Q: What does r2SCAN give for trigonal Ag1 Mn1 Se2 [P-3m1, trigonal]?
A: The near-Fermi-level density of states (DOS, window half-width ≈ 0.2 eV) is 0.358 states/eV per atom, the average Fermi velocity is 3.980 10⁵ m/s, the spin polarization near the Fermi level is 99.31 % and the maximum spin magnetic moment on a single atom is 4.167 Bohr magnetons.